Compound & Space group & Method & Result \\
\hline
La3AlS6 & Cmc21 & r²SCAN+rVV10 & bulk modulus 64 GPa \\
CaCo$_2$Ga & Pmma, no. 51 & r2SCAN meta-GGA & quadrupole coupling size (Ga) 23.9 MHz; highest NQR line (Ga) 12.2 MHz \\
BaSnTe2F & P4/nmm & r²SCAN+rVV10 & interband ε2 (3 eV) 8.3; interband ε2 (5 eV) 5.1 \\
Zn$_2$Ga$_4$Al$_3$ & P3m1, no. 156 & r2SCAN meta-GGA & interband ε2 (0.5 eV) 337; interband ε2 (0.75 eV) 141; interband ε2 (1 eV) 72; interband ε2 (1.25 eV) 47; interband ε2 (1.5 eV) 27; interband ε2 (2 eV) 10 \\
CaIn2Bi2 & Cmcm & r²SCAN+rVV10 & theoretical band gap with spin-orbit coupling 0.00 eV \\
Mg$_{13}$Co & C2/m, no. 12 & r2SCAN meta-GGA & formation energy 0.1 eV per atom \\
Ca2PtO4 & Imma & HSE06 hybrid DFT & theoretical least direct gap 2.88 eV; theoretical band gap with spin-orbit coupling 2.77 eV; theoretical least direct gap with spin-orbit coupling 2.89 eV \\
Mg$_{30}$CoCrO$_{32}$ & P4/mmm, no. 123 & HSE06 hybrid DFT & theoretical band gap 1.8 eV \\
CH$_5$FO$_4$PSc & P2$_1$2$_1$2$_1$, no. 19 & r²SCAN+rVV10 & energy above hull 32 meV/atom; cohesive energy 4.87 eV/atom; density 2.29 g/cm³ \\
D019 CrCo3 & P63/mmc & r2SCAN meta-GGA & volume 11 Å³ per atom \\
Bi$_2$MoSbO$_8$ & Cmmm, no. 65 & r²SCAN+U & gap slope with pressure -17.0 meV/GPa; theoretical gap slope with log volume 2.61 eV; theoretical least direct gap slope with log volume 3.15 eV; log moment slope with log volume 0.42; hydrostatic bulk modulus 154 GPa \\
YPt$_2$Si$_2$ & Fmmm, no. 69 & r2SCAN meta-GGA & states at the Fermi level per eV per atom of its element (Y 4d) 0.51; states at the Fermi level per eV per atom of its element (Pt 5d) 0.28; states at the Fermi level per eV per atom of its element (Si 3p) 0.27 \\
In2TeO6 & P321 & HSE06 hybrid DFT & theoretical band gap 3.1 eV \\
C6H4Cl4GaNSTe & P-1 & r²SCAN+rVV10 & quadrupole coupling size (Ga) 4.98 MHz; highest NQR line (Ga) 2.84 MHz; field gradient Vzz (Te) 57.8 ×10²¹ V/m²; field gradient's asymmetry (Te) 0.81; field gradient Vzz (S) 9.73 ×10²¹ V/m²; field gradient's asymmetry (S) 0.08 \\
Zn3Al & C2/m & r2SCAN meta-GGA & permittivity at 633 nm (ε1) -29; permittivity at 633 nm (ε2) 9.0 \\
KAgZrSeS$_2$ & P2$_1$/m, no. 11 & r2SCAN meta-GGA & distance to the next valence band 0.62 eV \\
Rb$_3$Sc$_2$TiTe$_6$ & C2/m, no. 12 & r²SCAN+rVV10 & field gradient Vzz (Sc) -0.179 ×10²¹ V/m²; field gradient's asymmetry (Sc) 0.69; quadrupole coupling size (Sc) 0.951 MHz; highest NQR line (Sc) 0.193 MHz; field gradient Vzz (Ti) 7.20 ×10²¹ V/m²; field gradient's asymmetry (Ti) 0.29 \\
Sr$_4$Mn$_3$O$_{10}$ & Cmce, no. 64 & r²SCAN+U & energy above hull 4 meV/atom; density 5.24 g/cm³ \\
Ca$_2$SnVO$_6$ & P2$_1$/c, no. 14 & r²SCAN+U & electrons per atom (filled shells, O 2p) 5.1; band centre from the valence band top (filled shells, O 2p) -3.35 eV \\
Mg$_2$Co$_3$Ga & P6$_3$/mmc, no. 194 & r2SCAN meta-GGA & electrons per atom (filled shells, Co 3d) 7.9; band centre from the Fermi level (filled shells, Co 3d) -2.38 eV; electrons per atom (filled shells, Ga 4s) 1.5; band centre from the Fermi level (filled shells, Ga 4s) -7.24 eV; electrons per atom (filled shells, Ga 4p) 3.1; band centre from the Fermi level (filled shells, Ga 4p) -3.65 eV \\
ScNiIr$_2$ & P4/mmm, no. 123 & r2SCAN meta-GGA & mean Bader charge (Sc) 1.61 e; mean Bader charge (Ni) -0.02 e; mean Bader charge (Ir) -0.79 e \\
AgBi$_2$F$_{12}$ & P$\bar{1}$, no. 2 & r²SCAN+rVV10 & mean Bader charge (Ag) 1.38 e; mean Bader charge (Bi) 2.99 e; mean Bader charge (F) -0.61 e \\
C19H14O2S3 & P-1 & r²SCAN+rVV10 & electrons per atom (filled shells, S 3p) 3.8; band centre from the valence band top (filled shells, S 3p) -3.50 eV \\
CsFeScTe$_3$ & P2$_1$/m, no. 11 & HSE06 hybrid DFT & theoretical least direct gap 1.08 eV; theoretical band gap with spin-orbit coupling 1.02 eV \\